First-principles data

Al2SiTe (I-42d); Boltzmann equation in r²SCAN; off-diagonal fraction κ_OD/κ_L at room temperature (BTE, r2SCAN): 1.00 %; lattice thermal conductivity anisotropy ratio κ_max/κ_min at room temperature (BTE, r2SCAN): 1.10; lattice contribution to the thermal conductivity along the least conducting axis at room temperature, calculated by solving the BTE with the r²SCAN functional: 14.77 W/(m·K); mean phonon Γ/ω (r2SCAN, 300 K): 0.7 %; r2SCAN direction-averaged lattice thermal conductivity κ_L at room temperature: 15.78 W/(m·K)
BeSiSb2 (I-42d); Boltzmann equation in r²SCAN; off-diagonal fraction κ_OD/κ_L at room temperature (BTE, r2SCAN): 0.17 %; lattice thermal conductivity anisotropy ratio κ_max/κ_min at room temperature (BTE, r2SCAN): 1.07; lattice contribution to the thermal conductivity along the least conducting axis at room temperature, calculated by solving the BTE with the r²SCAN functional: 76.99 W/(m·K); mean phonon Γ/ω (r2SCAN, 300 K): 0.2 %; direction-averaged lattice contribution to the thermal conductivity at room temperature from Boltzmann transport theory at the r2SCAN level: 80.57 W/(m·K)